Simulation summary

NpAu2Si2 (neptunium gold silicide) (space group I4/mmm, #139) by r²SCAN → states at Fermi level with spin-orbit coupling 0.26 per eV per atom
Hf4NbN5 (space group I4/m) by r²SCAN → states at Fermi level with spin-orbit coupling 0.22 per eV per atom, cohesive energy with spin-orbit coupling 7.19 eV/atom
KHg(SO4)2 (space group P-3, #147) by r²SCAN → states at Fermi level with spin-orbit coupling 0.46 per eV per atom
intermetallic PtHg2 (space group P4/mmm, #123) by r²SCAN → states at Fermi level with spin-orbit coupling 0.30 per eV per atom
intermetallic Ca4AuZn (space group P4/mmm, #123) by r²SCAN → states at Fermi level with spin-orbit coupling 0.70 per eV per atom
PdVTe2 (space group Pmna) by r²SCAN+rVV10 → states at Fermi level with spin-orbit coupling 0.39 per eV per atom
BaLaPd2Sn4 (space group Amm2) by r²SCAN → states at Fermi level with spin-orbit coupling 0.40 per eV per atom
intermetallic Mg4NiPt2 (space group R-3m, #166) by r²SCAN → states at Fermi level with spin-orbit coupling 0.38 per eV per atom, cohesive energy with spin-orbit coupling 3.67 eV/atom
Mo3Re2C (molybdenum rhenium carbide) (space group P4132, #213) by r²SCAN → states at Fermi level with spin-orbit coupling 0.80 per eV per atom
intermetallic WMoCr (space group Amm2, #38) by r²SCAN → states at Fermi level with spin-orbit coupling 0.44 per eV per atom
Rh2PtGa (space group P4/mmm) by r²SCAN → states at Fermi level with spin-orbit coupling 0.71 per eV per atom
Y6BiSb3Se2 (space group C2/m, #12) by r²SCAN+rVV10 → states at Fermi level with spin-orbit coupling 0.31 per eV per atom
intermetallic Hf3Zr3FeAl2 (space group P-62m, #189) by r²SCAN → states at Fermi level with spin-orbit coupling 0.94 per eV per atom, cohesive energy with spin-orbit coupling 5.43 eV/atom
intermetallic VPd6Sn (space group P4/mmm, #123) by r²SCAN → states at Fermi level with spin-orbit coupling 0.40 per eV per atom
AuIn2S (gold indium sulfide) (space group R-3m, #166) by r²SCAN → states at Fermi level with spin-orbit coupling 0.29 per eV per atom
intermetallic BaMg2Au2Sn2 (space group R-3m, #166) by r²SCAN → states at Fermi level with spin-orbit coupling 0.25 per eV per atom
LaIrPtGa5 (space group Imm2) by r²SCAN → states at Fermi level with spin-orbit coupling 0.31 per eV per atom
intermetallic Hf2PdGa2 (space group P4/mbm, #127) by r²SCAN → states at Fermi level with spin-orbit coupling 0.35 per eV per atom
intermetallic ZrNb4Ir5 (space group P4/mmm, #123) by r²SCAN → states at Fermi level with spin-orbit coupling 0.83 per eV per atom, cohesive energy with spin-orbit coupling 6.90 eV/atom
Na2CeHfTe4 (sodium cerium hafnium telluride) (space group P2/m, #10) by r²SCAN+rVV10 → states at Fermi level with spin-orbit coupling 0.49 per eV per atom
LiPdPb (space group P63/mmc) by r²SCAN → states at Fermi level with spin-orbit coupling 0.34 per eV per atom
intermetallic La2IrGa3 (space group Cm, #8) by r²SCAN → states at Fermi level with spin-orbit coupling 0.59 per eV per atom
intermetallic Fe6RhIr3 (space group P21/m, #11) by r²SCAN → states at Fermi level with spin-orbit coupling 0.41 per eV per atom, cohesive energy with spin-orbit coupling 5.38 eV/atom
Ca2TaPt3Si4 (calcium tantalum platinum silicide) (space group P-4m2, #115) by r²SCAN → states at Fermi level with spin-orbit coupling 0.37 per eV per atom, cohesive energy with spin-orbit coupling 5.44 eV/atom